Simulation summary

According to WC, Mg4CuPdGe2 in P-6m2 (+2% uniaxial strain along [1-100], other dimensions held) has a D(E) averaged from about 0.2 eV below to about 0.2 eV above E_F of 0.349 states/eV per atom.
According to HSE06, Pd2C in I4/mcm, No. 140 (remark: doubtful) has a D(E) averaged from about 0.2 eV below to about 0.2 eV above E_F of 0.281 states/eV per atom.
At the r²SCAN level, GdCu2 in Imma, No. 74 (+1.5% equibiaxial strain in (001)) shows a D(E) averaged from about 0.2 eV below to about 0.2 eV above E_F of 0.654 states/eV per atom, a spin polarization near the Fermi level of 11.22 %, a largest atomic spin magnetic moment of 7.192 Bohr magnetons, an elastic strain energy of 2.495 meV per atom and an average in-plane normal stress (+ tensile, − compressive) of 1.421 GPa.
At the MS-B86bl level, FeCo3Ni3 in R3m, No. 160 shows a D(E) averaged from about 0.2 eV below to about 0.2 eV above E_F of 1.037 states/eV per atom, a spin polarization near the Fermi level of -71.73 % and a largest atomic spin magnetic moment of 2.609 Bohr magnetons.
At the r²SCAN level, TiNbMo5 in Fmm2, No. 42 (-1% strain applied along the [010] axis) shows a D(E) averaged from about 0.2 eV below to about 0.2 eV above E_F of 0.804 states/eV per atom, an elastic strain energy of 1.224 meV per atom and a uniaxial normal stress (compression negative) of -2.381 GPa.
At the r²SCAN level, TaW4Cr4 in I4/mmm, No. 139 (+1% equibiaxial strain in (001)) shows a D(E) averaged from about 0.2 eV below to about 0.2 eV above E_F of 0.495 states/eV per atom, an elastic strain energy of 4.464 meV per atom and an average in-plane normal stress (+ tensile, − compressive) of 5.056 GPa.
According to r²SCAN, TiPd2Ag4 in C2/m, No. 12 (+1% strain applied along the [010] axis) has a D(E) averaged from about 0.2 eV below to about 0.2 eV above E_F of 0.452 states/eV per atom.
According to PBEsol, SrAuNi4 in P-6m2, No. 187 has a D(E) averaged from about 0.2 eV below to about 0.2 eV above E_F of 0.991 states/eV per atom, a spin polarization near the Fermi level of -54.25 % and a largest atomic spin magnetic moment of 0.466 Bohr magnetons.
According to r²SCAN, Co3CuMg2 in P3m1, No. 156 (P = 4.5 GPa) has a D(E) averaged from about 0.2 eV below to about 0.2 eV above E_F of 0.494 states/eV per atom, a spin polarization near the Fermi level of -38.55 % and a largest atomic spin magnetic moment of 1.852 Bohr magnetons.
According to MVS, Co4Ga3Sn in R-3m, No. 166 has a D(E) averaged from about 0.2 eV below to about 0.2 eV above E_F of 0.400 states/eV per atom, a spin polarization near the Fermi level of 16.22 % and a largest atomic spin magnetic moment of 0.795 Bohr magnetons.
According to WC, CaZnSn in P63/mmc, No. 194 has a D(E) averaged from about 0.2 eV below to about 0.2 eV above E_F of 0.223 states/eV per atom.
According to BEEF-vdW, Sr4In3Al in Pmm2 (+2.4% shear strain between [100] and [001]) has a D(E) averaged from about 0.2 eV below to about 0.2 eV above E_F of 0.574 states/eV per atom, an elastic strain energy of 0.606 meV per atom and a shear stress τ of 0.222 GPa.